Simulation summary

compound; symmetry; system; theory; result; observed
Co₂Mn₂N; Cmmm; -; PET-OMat-S (machine-learned potential); "shear modulus (Hill average) 90.05 GPa; Young's modulus (Hill average) 228.4 GPa"; -
ordered Sc₀.₅In₀.₅N; C2/m; -; DFT-PBEsol; volume 12 Å³/atom; -
LiErTa; P63/mmc; -; PET-OMat-S (machine-learned potential); elastic constant C44 20.39 GPa; -
aluminium phosphate; P3₁21; at the lattice parameters of AlAsO₄; HSE06@PBE; computed band gap 7.3 eV; unstrained AlPO4 (phase not stated): optical gap 8.1 eV
NbZr2CN2; P3m1; at 6 GPa; PET-OMat-S (machine-learned potential); volume 12 Å³/atom; -
Al₇Co₃Ti₆; Pmm2; -; DFT-PBEsol; net moment 0.0 μB/atom; -
Ag₇Nb; Im-3m; -; DFT-PBE; "density 9.772 g/cm³; mean distance to the nearest neighbour 2.860 Å; lattice constant a 6.605 Å; mean distance from the Ag site to its 8 nearest neighbours 2.860 Å"; -
AgCuZr₄; C2/m; +1.5% uniaxial deformation along [010]; PET-OMAD-S (machine-learned potential); volume 20 Å³/atom; -